Q: What does dielectric-dependent PBE0 give for Ca₂Sc₂O₅/GaN (remark: a learned potential made the glass)?
A: The calculated E_g of the dielectric is 5.65 eV.

Q: What does r2SCAN+rVV10 give for the Ag(100) [Fm3̄m]/KHgF₃(100) [Pm3̄m] interface (remark: this method failed a lab check: work of separation)?
A: The ideal work of separation (W_sep) is 1.58 J/m2.

Task: estimate the r2SCAN+rVV10 with HSE06 band edges result for MgGeP₂(110) [I4̄2d] on a Ho₂O₂Se(0001) [P3̄m1] substrate (remark: 4f levels left out).
Answer: valence-band edge of MgGeP₂ above that of Ho₂O₂Se 0.111 eV and conduction-band edge of MgGeP₂ above that of Ho₂O₂Se -0.767 eV

Task: estimate the r2SCAN+rVV10 result for the Cu₂SiSe₃(010) [Cc]/MoO₃(100) [Pnma] interface.
Answer: ideal work of separation (W_sep) 0.647 J/m2, d_min (film–substrate) 1.67 Å and interface dipole potential step ΔV -1.53 eV

Q: What does r2SCAN+rVV10 give for Fd-3m Ge(110) on P4/nmm LaOF(100), fit 3?
A: The ideal work of separation (W_sep) is 1.31 J/m2, the d_min (film–substrate) is 1.90 Å and the interface dipole potential step ΔV is 2.82 eV.

Q: What does r2SCAN+rVV10 give for the BiInO₃(110) [Pna2₁]/Sr₂ZnN₂(001) [I4/mmm] interface?
A: The ideal work of separation (W_sep) is 1.10 J/m2, the d_min (film–substrate) is 2.16 Å and the interface dipole potential step ΔV is 1.82 eV.

Task: estimate the r2SCAN+rVV10 result for the Cu(111) [Fm3̄m]/ZnO(0001)A [P6₃mc] interface.
Answer: d_min (film–substrate) 1.96 Å and interface dipole potential step ΔV -0.238 eV

Q: What does r2SCAN+rVV10 with HSE06 band edges give for a TaAs₂(100) [C2/m] contact to Ba₂Bi₂O₅(101̄) [P2₁/c] (remark: this method failed a lab check: a barrier's change between two metals on one substrate)?
A: The n-SBH is 0.995 eV and the p-SBH is 1.73 eV.

Task: estimate the HSE06 + spin-orbit coupling result for MgS0.75Te0.25/Zn0.0625Cd0.125Mg0.8125S0.4375Se0.5625 on GaAs(110).
Answer: conduction-band edge of Zn₀.₀₆₂₅Cd₀.₁₂₅Mg₀.₈₁₂₅S₀.₄₃₇₅Se₀.₅₆₂₅ above that of MgS₀.₇₅Te₀.₂₅ -0.291 eV, valence-band edge of MgS₀.₇₅Te₀.₂₅ above that of Zn₀.₀₆₂₅Cd₀.₁₂₅Mg₀.₈₁₂₅S₀.₄₃₇₅Se₀.₅₆₂₅ 0.664 eV, calculated bandgap of MgS₀.₇₅Te₀.₂₅ 2.93 eV and calculated bandgap of Zn₀.₀₆₂₅Cd₀.₁₂₅Mg₀.₈₁₂₅S₀.₄₃₇₅Se₀.₅₆₂₅ 3.30 eV

Task: estimate the r2SCAN+rVV10 with HSE06 band edges result for SiC(110) [F4̄3m] on a Cu₂GeS₃(010) [Cc] substrate, fit 2.
Answer: valence-band edge of SiC above that of Cu₂GeS₃ -0.974 eV and conduction-band edge of SiC above that of Cu₂GeS₃ 0.0194 eV

Q: What does r2SCAN+rVV10 with HSE06 band edges give for I4/mmm Ca4P2O(001) on Fm-3m BaS(100)?
A: The valence-band edge of Ca₄P₂O above that of BaS is 1.32 eV and the conduction-band edge of Ca₄P₂O above that of BaS is 0.286 eV.

Q: What does r2SCAN+rVV10 with HSE06 band edges give for a Sn(110) [I4₁/amd] contact to Cu₂CdSiSe₄(010) [Pmn2₁] (remark: this method failed a lab check: a barrier's change between two metals on one substrate)?
A: The n-SBH is 0.414 eV and the p-SBH is 1.16 eV.